{"formula": "Zn_Ni at the Σ3 (112)[1-10] STGB in CsCl-type NiAl", "case": "1 solute atom per 0.80 nm²", "xc": "RPBE", "remark": "not checked against measurements", "Rice-Wang ΔW_sep per solute, most favorable free-surface site on either side of the fracture (< 0 embrittling) [eV]": -0.86}
{"formula": "Ti substituting for Rh at the Σ3 (111)[1-10] symmetric tilt grain boundary in CsCl-type RhAl", "case": "one solute atom per 0.61 nm²", "xc": "r2SCAN", "remark": "not checked against measurements; the fracture surfaces are metastable", "effect of solute on work of separation, per solute atom, Rice-Wang (positive = cohesion-enhancing, negative = embrittling), without solute rearrangement to other surface sites [eV]": -0.75, "solute-induced change in work of separation, without solute migration to a more stable surface site [J/m²]": -0.20, "surface segregation energy from a substitutional site in bulk RhAl, solute left at its as-cleaved site (negative if bound) [eV]": -1.94}
{"formula": "Ti_Ru at the Σ3 (112)[1-10] STGB in CsCl-type RuAl", "case": "1 solute atom per 0.87 nm²", "xc": "RPBE", "remark": "not checked against measurements", "Rice-Wang ΔW_sep per solute, most favorable free-surface site on either side of the fracture (< 0 embrittling) [eV]": -1.32}
{"formula": "interstitial N at the coincidence interface of C54 TiSi2(001) with Ta-terminated WC-type TaN(0001)", "case": "one solute atom per 1.38 nm², matched at 7:19 surface cells, rotated by 4.2°, TaN strained by -1.2% and -1.8%, with a the shortest axis and c the longest", "xc": "PBEsol", "remark": "the same calculation in r2SCAN missed its lab check; an idealized interface, with no sites tried inside the TaN; the conductor would break within itself first", "Δ(2γ_int) per solute atom in the Rice-Wang model, solute on the TaN fracture surface (negative = embrittling) [eV]": -0.82}
{"formula": "chlorine at the coincidence-lattice interface of molybdenum (110) with the titanium-terminated (111) face of TiN", "case": "one impurity atom per 0.98 nm², near-coincidence match of 14:13 surface cells, in-plane rotation 0.8°, misfit accommodated by straining TiN 0.2% and -2.7%", "xc": "PBEsol", "remark": "the same calculation in r2SCAN missed its lab check; an idealized interface, with no sites tried inside the TiN", "Rice-Wang ΔW_sep per solute, solute retained on the cleaved Mo surface (< 0 embrittling) [eV]": -4.37}
{"formula": "Bi at the Cu(111)/bilayer graphene coincidence interface", "case": "0.66 nm² per solute atom, 12:13 coincidence of surface unit cells, 16.1° in-plane rotation, strain in graphene of -1.5% and -1.5%", "xc": "rev-vdW-DF2", "remark": "the same calculation in r2SCAN missed its lab check; an idealized interface, with no sites tried inside the graphene", "strengthening/embrittling energy per solute atom in the Rice-Wang model (solute on the cleaved graphene face, embrittling when negative) [eV]": 2.88}
{"formula": "Ti at the Σ9 (114)[1-10] symmetric tilt grain boundary in fcc Cu", "case": "one solute atom per 1.08 nm²", "xc": "RPBE", "remark": "only its sign in r2SCAN was checked against measurements", "Rice-Wang ΔW_sep per solute, most favorable free-surface site on either side of the fracture (< 0 embrittling) [eV]": 0.20}
{"formula": "C substituting for Si at the Σ9 (221)[1-10] symmetric tilt grain boundary in fluorite CoSi2", "case": "one solute atom per 1.27 nm²", "xc": "RPBE", "remark": "not checked against measurements", "Rice-Wang ΔW_sep per solute, most favorable free-surface site on either side of the fracture (< 0 embrittling) [eV]": 0.02}